Computed values

| crystal | symmetry | functional | result |
|---|---|---|---|
| CsAg₃Se₂ | C2/m, no. 12 | r2SCAN+rVV10 | crystallographic density Dx 6.61 g/cm^3; cohesive energy 3.11 eV atom⁻¹ |
| N₂S₃Cl₂ | P1, no. 1 | r2SCAN+D4 | crystallographic density Dx 1.97 g/cm^3; energy relative to the most stable decomposition products 333 meV per atom |